Computed values

Formula  Space group  Functional  Plasma frequency [eV]  Rms Fermi velocity [×10⁵ m/s]  Resistivity times mean free path [×10⁻¹⁶ Ω m²]  Lowest plasma frequency [eV]  Highest plasma frequency [eV]  Resistivity times mean free path along best axis [×10⁻¹⁶ Ω m²]
tetragonal ZrInBi  I4/mmm, No. 139  r2SCAN+rVV10  3.24  6.52  32.6  2.38  3.59  25.9
trigonal Mg7Pd2Zn  P3m1, No. 156  r²SCAN  6.08  8.89  12.4  5.73  6.25  11.7
orthorhombic FrZnAmSe3  Cmcm, No. 63  r2SCAN+rVV10  1.41  2.51  67.1  0.24  2.02  34.5
Ti3TaAl2C2  P3m1  r²SCAN  3.21  4.07  21.1  2.17  3.62  17.0
orthorhombic Ti12SnSb3  Pmmm, No. 47  r²SCAN  2.58  2.26  19.8  2.56  2.63  18.8
monoclinic Y3ZrSb4  P2/c, No. 13  r2SCAN+rVV10  3.42  6.55  28.0  3.35  3.53  26.9
Nb5Rh4Zn  P4/mmm  r²SCAN  5.78  5.29  8.15  4.11  6.46  6.55
tetragonal Zr4PdSi  P4/mcc, No. 124  r²SCAN  2.47  2.65  23.3  2.03  3.18  16.0
tetragonal TaVMn2Fe2Ge2  P-4m2, No. 115  r²SCAN  2.40  2.30  21.6  2.21  2.74  18.4
orthorhombic LaSn5  Immm, No. 71  r²SCAN  5.43  8.12  15.1  4.10  6.36  12.2
tetragonal Mg2Ir5SnSi2  P4/mbm, No. 127  r²SCAN  4.30  6.69  18.9  2.95  6.17  9.92
monoclinic La4BiAs2Se  P2/m, No. 10  r2SCAN+rVV10  3.13  6.34  31.9  3.07  3.17  31.4
rhombohedral SrCa2Mg2In2  R-3m, No. 166  r²SCAN  1.94  4.31  60.5  1.85  1.98  57.7
VCrGe  Pnma  r²SCAN  2.71  3.31  23.5  1.92  3.09  18.3
monoclinic Ba3Ag2Ge2  C2/m, No. 12  r²SCAN  2.33  3.16  31.4  1.15  2.96  21.2
rhombohedral YTaN2  R-3m, No. 166  r²SCAN  5.86  7.08  10.8  4.87  6.29  9.53